Simulation summary

When the (120) surface of Ba3MgTl (Pmc21) is calculated with r2SCAN+rVV10, the vacuum work function is 2.73 eV.
We ran DFT (r2SCAN) on the (133) surface plane of Pa-Zr-Co compound PaZrCo (Fddd, no. 70) (spin polarization neglected) and found that its vacuum work function is 3.44 eV.
When the (0001) surface plane of nevskite (BiSe) is calculated with rev-vdW-DF2, the vacuum work function is 5.06 eV.
When the (0001) surface plane of calcium hafnium nitride (CaHf<sub>3</sub>N<sub>4</sub>) (R-3m, no. 166) is calculated with DFT (r2SCAN), the vacuum work function is 3.33 eV.
We ran DFT (r2SCAN) on the (130) surface plane of zirconium copper oxide (Zr<sub>4</sub>CuO<sub>2</sub>) (Cmcm, no. 63) and found that its vacuum work function is 3.37 eV.
We ran DFT (r2SCAN) on the (111) surface plane of praseodymium erbium silicide (Pr<sub>2</sub>ErSi<sub>2</sub>) (P4/mbm, no. 127) and found that its vacuum work function is 3.63 eV.
We ran DFT (r2SCAN) on the B2 AgMg(111) surface and found that its vacuum work function is 3.78 eV.
When the (0001) surface plane of lithium palladium antimonide (LiPdSb) (P6<sub>3</sub>/mmc, no. 194) is calculated with DFT-PBEsol, the vacuum work function is 3.56 eV.
When the (310) surface plane of Hf-Ni-Ga compound Hf<sub>4</sub>NiGa (P4/mcc, no. 124) is calculated with DFT (r2SCAN), the vacuum work function is 3.87 eV.
When the (111) surface of LaNiGa2 (Cmmm) (no spin) is calculated with DFT (r2SCAN), the vacuum work function is 3.54 eV.
We ran DFT (r2SCAN) on the (001) surface plane of scandium tantalum germanide (ScTaGe) (P4/nmm, no. 129) and found that its vacuum work function is 2.62 eV.
When the B2 CoSi(211) surface is calculated with DFT (r2SCAN), the vacuum work function is 4.87 eV. When CoSi (P213) is measured, the work function is 4.87 eV (polycrystal).